Calculated properties

crystal; case; method; remark; molecular adsorption energy (negative if bound) [eV]
bare tungsten(110); "HfCl4 adsorbed on a full inhibitor layer of butyl(dimethylamino)dimethylsilane (bound by SiMe2(nBu)(NMe2) → SiC8H20N* + ½ H2; 2.0 per nm²), slab cell with a surface area of 1.48 nm²"; r2SCAN+rVV10; not checked against measurements; -0.42